| crystal | symmetry | system | functional | remark | ¹⁷⁷Hf A-tensor eigenvalue of smallest magnitude [MHz] | intermediate-magnitude principal value of the ¹⁷⁷Hf hyperfine tensor [MHz] | ¹⁷⁷Hf HFC principal value A$_{ii}$ (greatest in magnitude) [MHz] |
|---|---|---|---|---|---|---|---|
| o-hafnium oxide | Pca2$_1$, no. 29 | lutetium replacing hafnium (Lu$_{Hf}$), charge +1, spin 1, about C1 symmetry, nucleus: Hf with 7 O at 2.05 to 2.21 Å, 2.16 Å from the atom with the most spin | HSE06 hybrid DFT | a lower, rearranged state exists; the electron may be partly the host's own; the isotropic part lacks core polarization | -9.99 | -10.7 | -11.4 |